Computed values

compound, symmetry, system, theory, remark, result
wurtzite AlN, P63mc, "Pd on Al's site, neutral, 3 unpaired electrons, averaged over directions", r2SCAN + T-matrix and Boltzmann transport, this method missed its lab check; leaves out scattering by the defect's spin or reorientation, "κ_lat(300 K) at a defect concentration of 1×10¹⁷ cm⁻³ 342 W/(m·K); κ_lat(300 K) at a defect concentration of 1×10¹⁸ cm⁻³ 325 W/(m·K); kL (300 K, defect conc. 1e19 cm⁻³) 264 W/(m·K); lattice thermal conductivity (LTC) with 1 × 10^20 defects/cm^3 at T = 300 K 133 W/(m·K); phononic thermal conductivity at 300 K with 1 × 10²¹ defects per cubic centimetre 38.8 W/(m·K)"
formation of neutral [Ru(SO₄)(OH)(H₂O)₄] and H⁺ from the [Ru(SO₄)(H₂O)₅]⁺ cation in water, -, "ligand, in any protonation state: sulfate", ωB97M-V/SMD//B3LYP-D4 with no outer waters and a literature proton hydration energy, this method missed its lab check; the method's mean absolute error on like measurements is 4.1 log units, acid ionization constant (pK_a) at 25 °C -1.7; standard Gibbs free energy of reaction at 25 °C -9.5 kJ/mol
reaction Ru(EtCp)(dmpd)* → Ru(CH3C(CH2)CHC(CH2)CH2)(EtCp)* + H* on Ru(10-15), -, "dmpd: 2,4-dimethylpentadienyl", r2SCAN+rVV10//rev-vdW-DF2, this method puts whole depositions too far uphill, reaction energy for separately adsorbed reactants and products -1.41 eV
gas-phase dissociative ionization e⁻ + Ru(EtCp)Et(CO) → RuEt(CO) + EtCp⁺ + 2 e⁻, -, -, ωB97M-V//ωB97X-D3(BJ), not checked against measurements; a ground state's spin is unsure, thermochemical threshold at 0 K 12.04 eV
gas-phase ion-pair formation e⁻ + (SiMeCl2)2 → CH3SiCl2SiCl2⁻ + CH3⁺ + e⁻, -, "parent molecule: 1,1,2,2-tetrachloro-1,2-dimethyldisilane", B2GP-PLYP-D3(BJ)//ωB97X-D3(BJ), not checked against measurements, thermochemical threshold at 0 K 10.72 eV
neutral Cd atom interacting with a neutral Ir atom in vacuum, -, "energies in the center-of-mass system, collision at zero impact parameter, lowest state found", scalar-relativistic CCSD(T), not checked against measurements, turning-point distance for a collision energy of 300 eV 0.988 angstrom
silicon nitride, -, "struck Si lattice atom, β-Si₃N₄ type, site 4-fold coordinated by N, 182-atom simulation cell at 0 K, initial velocity tilted ≈3° from [10-10] and 51° from head-on with a bonded atom, Si lying 2.8 Å along the initial line of flight and 1.1 Å off it", r2SCAN molecular dynamics, not checked against measurements, "E_stored (relaxed defects, E_PKA = 35.7 eV) 13.80 eV"
"amorphous mixed oxide of indium, gallium and zinc in the atomic proportions 1:3:6", -, "Ga atom (neighbours O at 1.83, 1.87 and 1.88 Å; nearest metal Ga at 2.90 Å; 4.12 Å from the defect) with the most spin in its sphere at an O vacancy holding one H (charge 0; as H on metal; the missing O was bonded to 1 Ga and 3 Zn; nearest metals Ga at 1.8 Å, Zn at 1.9 Å, Zn at 2.2 Å, Zn at 2.7 Å and Zn at 3.3 Å)", HSE06 on r2SCAN geometries, a learned potential made the glass; this form is never the stable one in HSE06, spin-up minus spin-down s-electron count in the atomic PAW sphere 0.133 electrons; p-orbital spin population in the atom's PAW sphere 0.127 electrons; spin-up minus spin-down d occupation in the atom's PAW sphere 0.010 electrons
clean Cu(111), -, "O atom (in CO; bonded to C) of reacted Fe(CO)5 (split into C4FeO4 (on Cu) and CO (on Cu)), surface coverage 1.14 nm⁻²", r2SCAN on r2SCAN+rVV10 geometries, other products may be lower, "initial-state Bader charge of O (no core hole) -1.06 e; O Bader charge (core-hole state, incl. hole charge) -0.72 e; adsorbate Bader electron gain in the core-hole state (overstates charge transfer) 1.01"
aqueous reaction between HF and SiHF₂-H that breaks the Si–H bond, -, "3 additional explicit H₂O, etchant at 1 mol L⁻¹, associative reaction path", ωB97M-V/SMD//B3LYP-D4, this method missed its lab check, ΔG‡ at 25 °C (maximum rise in G from the reactants or any prior minimum) 55.8 kJ/mol; log10 of the Eyring rate constant per bond (s⁻¹) at 25 °C and 1 M etchant 3.0; dilute-limit log k at 25 °C (k = second-order Eyring rate constant per bond in M⁻¹ s⁻¹) 3.0
CF₂ on the hydroxylated (-111) facet of monoclinic-phase HfO₂ bearing both terminal (2.3 nm⁻²) and bridging (2.3 nm⁻²) OH, -, "coverage 0.76 × 10¹⁴ cm⁻², molecular state", ωB97M-V//r2SCAN+rVV10, "not checked against measurements; at best metastable, as a reacted form is lower in r2SCAN+rVV10; a bond of the surface opens", "electronic adsorption energy ΔE_ads, exothermic negative -1.55 eV"
gaseous Sc(SiH3)3⁺, -, "doublet, rearranged, cation of: tris(silyl)scandium", ωB97X-D3(BJ), -, zero-point energy 2.058 eV